Computed values

rev-vdW-DF2 run on the reaction MoO2(acac)2* + H* → MoO2(acac)* + Hacac* on Mo(321) precovered with 7.8 H per nm², 1.67 nm² cell, Hacac: acetylacetone (enol), acac: acetylacetonate (remark: this method missed its lab check on clean surfaces' barriers; the barrier may be far too high, as the path may not begin at the reactant's lowest pose; the clean surface was searched harder than the layer; DFT didn't follow the whole path; the clean surface's cell may differ in width; the clean surface's value is doubtful; it binds differently on the clean surface) finished: transition-state energy relative to that on the clean surface, both referenced to the gas phase = 0.49 eV
rev-vdW-DF2 run on the reaction SiH2I2* → SiHI2* + H* on Si-terminated CoSi2(111) precovered with 1.8 PF3 per nm², 1.12 nm² cell (remark: this method missed its lab check on clean surfaces' barriers; the clean surface's value is doubtful) finished: transition-state energy relative to that on the clean surface, both referenced to the gas phase = 0.06 eV
RPBE//rev-vdW-DF2 run on reaction BH3* → BH2* + H* on Ru(0001) precovered with 1.3 hfac per nm², 1.59 nm² cell, hfac: hexafluoroacetylacetonate (remark: the clean surface's cell may differ in width) finished: transition-state energy relative to that on the clean surface, both referenced to the gas phase = -0.02 eV
RPBE//rev-vdW-DF2 run on H loss from SiH2I2* to give SiHI2* and H* on the Si-terminated (111) facet of NiSi2 already carrying 15.6 Ni adatoms per nm², 1.15 nm² surface supercell (remark: it binds differently on the clean surface) finished: transition-state energy relative to that on the clean surface, both referenced to the gas phase = -2.22 eV
rev-vdW-DF2 run on reaction Ru(acac)2(CO)2* → Ru(acac)(CO)2* + acac* on Al-terminated RuAl(100) precovered with 11.2 H per nm², 1.61 nm² cell, acac: acetylacetonate (remark: this method missed its lab check on clean surfaces' barriers; the clean surface was searched harder than the layer; the saddle is mainly another motion than the bond's breaking; it binds differently on the clean surface) finished: transition-state energy relative to that on the clean surface, both referenced to the gas phase = -0.98 eV
optB88-vdW//rev-vdW-DF2 run on formation of OH* and H* from H2O* on the Rh(111) slab with Cp preadsorbed at a surface density of 1.9 nm⁻², 1.57 nm² surface supercell (remark: the same calculation in rev-vdW-DF2 missed its lab check on clean surfaces' barriers; it binds differently on the clean surface; the clean surface's cell may differ in width) finished: transition-state energy relative to that on the clean surface, both referenced to the gas phase = -0.09 eV
optB88-vdW//rev-vdW-DF2 run on reaction Ni(acac)2* → Ni(acac)* + acac* on Ni/Si-terminated NiSi(111) precovered with 2.6 Si per nm², 1.54 nm² cell, acac: acetylacetonate (remark: the same calculation in rev-vdW-DF2 missed its lab check on clean surfaces' barriers; DFT didn't follow the whole path; it binds differently on the clean surface; the clean surface's value is doubtful) finished: transition-state energy relative to that on the clean surface, both referenced to the gas phase = 0.82 eV
RPBE//rev-vdW-DF2 run on elementary step SiH3CH3* → CH3* + SiH3* on the Si-terminated C54-TiSi2(111) slab bearing 4.4 CH3CH(CH3)O species per nm², 1.36 nm² surface supercell (remark: the layer has a lower arrangement that the search missed; the surface itself rearranges; counts from the reactant's rearranged layer; the top may be too high, as its layer is in a higher form than the reactant's; the search may have missed a lower arrangement of the layer; it binds differently on the clean surface) finished: transition-state energy relative to that on the clean surface, both referenced to the gas phase = 1.58 eV
r2SCAN+rVV10//rev-vdW-DF2 run on reaction Ir(EtCp)(cod)* → Ir(cyclo[C(CHCH3)CHCHCHCH])(cod)* + H* on Ir(211) precovered with 7.7 CO per nm², 1.82 nm² cell, cod: 1,5-cyclooctadiene (remark: the same calculation in rev-vdW-DF2 missed its lab check on clean surfaces' barriers; the clean surface was searched harder than the layer; it binds differently on the clean surface) finished: transition-state energy relative to that on the clean surface, both referenced to the gas phase = 2.66 eV
RPBE//rev-vdW-DF2 run on the reaction Al(CH3)2Cl* → Al(CH3)Cl* + CH3* on Al-terminated γ-TiAl(110) precovered with 8.8 Cl per nm², 1.37 nm² cell (remark: the layer has a lower arrangement that the search missed; the barrier may be far too high, as the path may not begin at the reactant's lowest pose; the saddle has no imaginary mode on a rigid slab; the surface itself rearranges; counts from the reactant's rearranged layer; the top may be too high, as its layer is in a higher form than the reactant's; the search may have missed a lower arrangement of the layer; may include a further rebuilding of the surface; the layer is metastable; the saddle is mainly another motion than the bond's breaking; it binds differently on the clean surface) finished: transition-state energy relative to that on the clean surface, both referenced to the gas phase = 4.01 eV
RPBE//rev-vdW-DF2 run on the reaction SiHCl3* → SiCl3* + H* on Si-terminated Mo3Si(110) precovered with 11.8 N per nm², 1.35 nm² cell (remark: the layer has a lower arrangement that the search missed; the surface itself rearranges; counts from the reactant's rearranged layer; may include a further rebuilding of the surface; it binds differently on the clean surface; the clean surface's value is doubtful) finished: transition-state energy relative to that on the clean surface, both referenced to the gas phase = 0.53 eV
rev-vdW-DF2 run on the reaction Mo((CH3)3CN)2(N(CH3)2)2* → Mo(CH3C(CH2)(CH3)N)((CH3)3CN)(N(CH3)2)2* + H* on Si-terminated tetragonal MoSi2(112) precovered with 3.6 I per nm², 1.65 nm² cell (remark: this method missed its lab check on clean surfaces' barriers; the barrier may be too high, as the path starts above the reactants' lowest state; it binds differently on the clean surface) finished: transition-state energy relative to that on the clean surface, both referenced to the gas phase = 0.55 eV